rev-vdW-DF2//r²SCAN+rVV10 predicts that the removal of one surface atom as TaCl(g) on initially unpassivated cubic TaN(100) with chlorine adsorbed to an areal density of 1.3 atoms/nm² (0.77 nm² cell) (remark: not checked against measurements; an upper bound; the starting surface has a lower form) has a removal energy (at the easiest site found, with any ligands taken from the surface) of 8.87 eV.
dielectric-dependent r²SCAN hybrid on r²SCAN geometries predicts that 30° Shockley partials in InP (space group F-43m) (Burgers vector 1/6⟨112⟩, line along ⟨110⟩, glide plane (111), core structure: glide set, unreconstructed, dipole array with cores 20 Å apart) (remark: the same calculation in HSE06 missed its lab check; the cell has little or no gap, so it may not be converged) has a highest filled level above the bulk valence band (over both cores, with a bulk gap of 1.5 eV) of 0.72 eV and a lowest empty level above the bulk valence band (over both cores, with a bulk gap of 1.5 eV) of 1.03 eV.